Calculated properties

Compound	System	Method	Remark	Dissociation energy (T = 0 K) [eV]
cleavage of free Te(CF3)Cl⁺ into TeCl and CF3 with the charge remaining on TeCl	-	ωB97M-V//ωB97X-D3(BJ)	not checked against measurements	1.89
gas-phase dissociation Ru(CO)4(CNMe)⁻ (in loosely held pieces) → Ru(CO)4 + CNMe⁻ (as loosely held pieces)	CNMe: methyl isocyanide	ωB97M-V//ωB97X-D3(BJ)	not checked against measurements	2.34
the gas-phase dissociation SbH2Cl⁺ (rearranged) → SbHCl + H⁺	-	ωB97M-V//ωB97X-D3(BJ)	not checked against measurements	7.03
gas-phase dissociation ZnMe(NiPr2)⁻ → ZnMe + NiPr2⁻	-	ωB97M-V//ωB97X-D3(BJ)	not checked against measurements; the ion is at best metastable	1.94
GaO⁻ + Cl dissociation channel of isolated GaOCl⁻	-	ωB97M-V//ωB97X-D3(BJ)	not checked against measurements	2.92
HfCl2(NC4H8)⁻ + Cl dissociation channel of isolated HfCl3(NC4H8)⁻	ligand: pyrrolidino	ωB97M-V//ωB97X-D3(BJ)	not checked against measurements	5.08
the gas-phase dissociation SiMeF⁺ → SiMe⁺ + F	-	ωB97M-V//ωB97X-D3(BJ)	not checked against measurements	4.38
gas-phase dissociation SnH3(tBu)⁺ → SnH2(tBu)⁺ + H	-	ωB97M-V//ωB97X-D3(BJ)	not checked against measurements	1.83
the gas-phase dissociation InF(OH)2⁺ → InF(OH)⁺ + OH	-	ωB97M-V//ωB97X-D3(BJ)	not checked against measurements	1.10
dissociation of CH2Br⁻ into CH2 and Br⁻ in the gas phase	-	ωB97M-V//ωB97X-D3(BJ)	not checked against measurements	1.02
gas-phase dissociation Ru(chd)⁻ → Ru⁻ + chd	chd: 1,3-cyclohexadiene	ωB97M-V//ωB97X-D3(BJ)	not checked against measurements; an atom's spin-orbit lowering may be too small	1.59
reaction SiHFI⁺(g) → SiHF⁺(g) + I(g)	-	ωB97M-V//ωB97X-D3(BJ)	not checked against measurements	3.48
SO2(OH)⁻ + CF3 dissociation channel of gas-phase CF3SO3H⁻ (a loose complex of fragments)	parent molecule: trifluoromethanesulfonic acid	ωB97M-V//ωB97X-D3(BJ)	not checked against measurements	1.32
the gas-phase dissociation SiH3(CH2tBu)⁺ → SiH2(CH2tBu)⁺ + H	-	ωB97M-V//ωB97X-D3(BJ)	not checked against measurements	1.11
the gas-phase dissociation CrO2I2⁻ → CrO2I + I⁻	-	ωB97M-V//ωB97X-D3(BJ)	not checked against measurements; unsure, as CCSD(T) disagrees; the double hybrid and the other functionals disagree	2.85
dissociation of gas-phase Sr(OH)⁻ into Sr and OH⁻	-	ωB97M-V//ωB97X-D3(BJ)	not checked against measurements	3.01
gas-phase dissociation Al(nPr)Cl2⁻ → AlCl2⁻ + nPr	-	ωB97M-V//ωB97X-D3(BJ)	not checked against measurements	1.76
the gas-phase dissociation AlCl3(py)⁺ → AlCl3 + pyridine⁺	py: pyridine	ωB97M-V//ωB97X-D3(BJ)	not checked against measurements	1.08
the gas-phase dissociation Si(GeH3)F3⁻ → SiF3⁻ + GeH3	-	ωB97M-V//ωB97X-D3(BJ)	not checked against measurements	0.96
gas-phase dissociation ZrEtCl2⁺ → ZrCl2 + C2H5⁺	-	ωB97M-V//ωB97X-D3(BJ)	not checked against measurements	4.22
reaction CHFCl⁺(g) → CFCl⁺(g) + H(g)	-	ωB97M-V//ωB97X-D3(BJ)	not checked against measurements	4.95
gas-phase dissociation Sn(tBu)(NMe2)⁺ → Sn(tBu)⁺ + NMe2	-	ωB97M-V//ωB97X-D3(BJ)	not checked against measurements	2.10
the gas-phase dissociation SnHI⁺ → SnH⁺ + I	-	ωB97M-V//ωB97X-D3(BJ)	not checked against measurements	1.16
TeO(OH)⁻ + O dissociation channel of isolated TeO2(OH)⁻	-	ωB97M-V//ωB97X-D3(BJ)	not checked against measurements	4.79
the gas-phase dissociation HfF4(OH2)⁺ (in loosely held pieces) → HfF3(OH2) + F⁺	-	ωB97M-V//ωB97X-D3(BJ)	not checked against measurements; DFT may falsely share the charge between the ion's pieces	12.48
the gas-phase dissociation GeF(OH)⁻ → GeF⁻ + OH	-	ωB97M-V//ωB97X-D3(BJ)	not checked against measurements	4.04
the gas-phase dissociation W(CO)4(CNMe)⁺ → W(CO)4 + CNMe⁺	CNMe: methyl isocyanide	ωB97M-V//ωB97X-D3(BJ)	not checked against measurements; far from the other functionals	6.45
gas-phase dissociation TiCl3(NMe2)⁺ → TiCl3 + NMe2⁺	-	ωB97M-V//ωB97X-D3(BJ)	not checked against measurements; a ground state's spin is unsure; the ion is taken intact, though it has a lower isomer	2.98
gas-phase unimolecular decomposition of the TaF3(NH2) cation to TaF2(NH2) + F⁺	-	ωB97M-V//ωB97X-D3(BJ)	not checked against measurements	16.36
gas-phase dissociation Hf(MeCp)2Me⁻ → Hf(MeCp)Me + MeCp⁻	-	ωB97M-V//ωB97X-D3(BJ)	not checked against measurements; spin-contaminated	3.21
the gas-phase dissociation Si(NHMe)⁺ → Si + NHMe⁺ (rearranged)	-	ωB97M-V//ωB97X-D3(BJ)	not checked against measurements	3.69
gas-phase dissociation TiMeF2⁺ → TiMeF⁺ + F	-	ωB97M-V//ωB97X-D3(BJ)	not checked against measurements	5.16